Calculated properties

Q: What does r2SCAN+U give for the (010) surface plane of MnFeSi$_2$O$_6$ (C2/c) (outermost layer half a layer of Fe, subsurface 2 O, from the bulk band edges)?
A: The ionization potential (IP) is 5.87 eV.

Task: estimate the r2SCAN result for the (0001) surface plane of LaAl$_{12}$O$_{19}$ (P6$_3$mc) (outermost layer Al, subsurface 4 O, 3 Al and O).
Answer: work function Φ 4.91 eV

Task: estimate the r2SCAN result for V$_{\mathrm{Fe}}^{×}$ in Fe$_7$Co (I4/mmm) (site 2a at 0 0 0, Fe-rich).
Answer: defect formation energy 1.63 eV

Task: estimate the r2SCAN result for the (001) surface plane of Hf$_2$Ni$_3$Si$_4$ (Cmce) (outermost layer half a layer of Ni, subsurface Si).
Answer: surface energy 2.20 J/m2

Task: estimate the HSE06 result for N$_{\mathrm{O}}$ in ordered Mg$_{0.25}$Zn$_{0.75}$O (Pmn2$_1$) (site 2a at 0 0.17 0.62).
Answer: donor level (0/+1) above E$_v$ 0.37 eV, donor ionization energy (0/+1) 2.84 eV, acceptor ionization energy (-1/0) 1.88 eV and acceptor level (-1/0) below E$_c$ 1.32 eV

Q: What does r2SCAN with HSE06 band edges give for K$_{\mathrm{Ba}}$ in Ba$_2$Ca(BO$_3$)$_2$ (C2/m) (in the growth that favours it most) (remark: further charges may be stable)?
A: The formation energy in the 0 charge state with the Fermi level at the valence band maximum is 0.89 eV and the formation energy in the -1 charge state with the Fermi level at the valence band maximum is 2.10 eV.

Task: estimate the r2SCAN+rVV10 with HSE06 band edges result for As$_{\mathrm{P}}$ in ordered Sr$_{0.5}$Ca$_{0.5}$P (P-62m) (site 2e at 0 0 0.19, in the growth that favours it most).
Answer: formation energy (E$_F$ = E$_g$/2) 0.14 eV

Task: estimate the r2SCAN result for the (001) surface of SrAg2InGe (Imm2) (ending in Sr over Ge and, on the other side, ending in Ag over In).
Answer: average surface energy 0.80 J/m2 and directionally averaged mean tensile surface stress f 0.4 N/m

Task: estimate the r2SCAN+rVV10 with HSE06 band edges result for V$_{\mathrm{As}}$ in Ga$_5$As$_3$Se$_3$ (Pmm2) (site 2g at 0 0.17 0.76) (remark: further charges may be stable).
Answer: emission FWHM at 300 K for electron capture in charge state +1 0.37 eV

Q: What does HSE06 give for the (011) surface of K2PtTe2 (Immm) (ending in K over Te, from the bulk band edges)?
A: The ionization potential (IP) is 3.88 eV.

Task: estimate the r2SCAN result for the (111) surface plane of half-Heusler NbRuSb (F-43m) (outermost layer Nb, subsurface Ru, from the bulk band edges).
Answer: conduction band minimum below the vacuum level 3.10 eV

Q: What does r2SCAN+rVV10 give for NbP$_2$S$_6$ (P1)?
A: The Nb magnetic moment is 0.58 μ_B.

Task: estimate the r2SCAN+rVV10 with HSE06 band edges result for Ta$_{\mathrm{Ti}}$ in 1T-titanium disulphide.
Answer: donor level (0/+1) above E$_v$ 0.62 eV and donor ionization energy (0/+1) 0.00 eV

Task: estimate the r2SCAN with HSE06 band edges result for Se$_{\mathrm{N}}$ in Li$_8$N$_2$Se (I4$_1$md) (in the growth that favours it most).
Answer: formation energy in the +1 charge state with the Fermi level at the valence band maximum -0.28 eV and formation energy in the 0 charge state with the Fermi level at the valence band maximum 2.71 eV

Task: estimate the r2SCAN+rVV10 with HSE06 band edges result for N$_{\mathrm{S}}$ in Bi$_2$Se$_2$S (R3m) (in the growth that favours it most).
Answer: formation energy (E$_F$ = E$_g$/2) 2.93 eV

Q: What does HSE06 give for the P$_{\mathrm{In}}$–Be$_{\mathrm{In}}$ pair in indium monophosphide (remark: shallow levels aren't counted)?
A: The maximum stable defect charge q is 1 e and the lowest stable net charge is -1 e.

Q: What does r2SCAN+rVV10 with HSE06 band edges give for V$_{\mathrm{Cs}}$ in CsErZnSe$_3$ (Cmcm) (in the growth that favours it most) (remark: further charges may be stable)?
A: The formation energy in the 0 charge state with the Fermi level at the valence band maximum is 1.40 eV and the formation energy in the -1 charge state with the Fermi level at the valence band maximum is 1.57 eV.

Task: estimate the r2SCAN with HSE06 band edges result for V$_{\mathrm{Mo}}$ in barium trimolybdate (P2$_1$/c) (site 4e at 0.28 0.14 0.6).
Answer: double donor level (+1/+2) above E$_v$ 1.34 eV, double donor level (+1/+2) below E$_c$ 2.42 eV, triple acceptor level (-3/-2) above E$_v$ 3.49 eV, triple acceptor level (-3/-2) below E$_c$ 0.27 eV, transition level (-4/-3) above E$_v$ 3.61 eV and transition level (-4/-3) below E$_c$ 0.15 eV

Q: What does CCSD(T) embedded in RPA+ give for V$_{\mathrm{Mg}}$ migration in magnesium monoxide (2- charge state) (remark: not checked against measurements)?
A: The E$_{mig}$ for a single NN jump of 2.97 Å is 2.08 eV.

Q: What does PBE0 give for the Sn$_{\mathrm{Ga}}$–F$_{\mathrm{O}}$ pair in indium gallium zinc oxide (P2/m) (an ordered alloy)?
A: The pairing energy (positive means attraction) for F$_{\mathrm{O}}^{•}$ + Sn$_{\mathrm{Ga}}^{•}$ ⇌ (F$_{\mathrm{O}}$–Sn$_{\mathrm{Ga}}$)$^{••}$ is -0.81 eV.

Task: estimate the r2SCAN result for the (100) surface plane of Y$_2$NiRu (P4/mmm) (outermost layer half a layer of Y, subsurface NiRu).
Answer: surface energy 1.88 J/m2

Q: What does r2SCAN+rVV10 with HSE06 band edges give for Zr vacancy in Cu2ZrTe3 (C2/m) (in the growth that favours it most)?
A: The formation energy (E$_F$ = E$_g$/2) is 1.25 eV.

Q: What does r2SCAN give for the (110) surface plane of strontium bismuth niobium oxide (Cmc2$_1$) (outermost layer O, subsurface Bi, O and NbO, from the bulk band edges)?
A: The conduction band minimum below the vacuum level is 3.96 eV.

Task: estimate the r2SCAN result for a pair of Al_Au and Au_Al antisite defects in purple plague (gold dialuminide) (charge: 0).
Answer: defect formation energy E$_{form}$ of a closely spaced antisite pair 2.13 eV